{"compound": "C replacing O, plus added H, near the interface of an amorphous SiO2 layer on amorphous InGaZnO4", "system": "6.7 Å from interface 2 on the amorphous InGaZnO4 side", "method": "HSE06", "remark": "one site in one model; one charge is only metastable; the glass itself may hold the carrier; the passivant doesn't stay bonded at the defect; a nearby site is lower; a lower state of another sort isn't counted; includes a wider rearrangement of the stack; an unsure charge correction; its depth differs with its charge; this method missed its lab check", "+7/+5 trap level above the valence band edge of amorphous InGaZnO4 [eV]": 2.79, "+7/+3 trap level above the valence band edge of amorphous InGaZnO4 [eV]": 2.66}
{"compound": "N on O's site near the interface of amorphous Al2O3 on amorphous InGaZnO4", "system": "1.4 Å into the amorphous Al2O3 from interface 2, at a site bonded to 3 Al", "method": "HSE06", "remark": "one site in one model; a metastable level; includes a wider rearrangement of the stack; not converged with the cell's size; this method missed its lab check", "+3/+2 trap level above the valence band edge of amorphous InGaZnO4 [eV]": 1.91, "CTL (+3/+2) depth below the a-InGaZnO4 CBM [eV]": 0.71, "+3/+2 trap level above the valence band edge of amorphous Al2O3 [eV]": 1.73, "CTL (+3/+2) depth below the a-Al2O3 CBM [eV]": 3.71}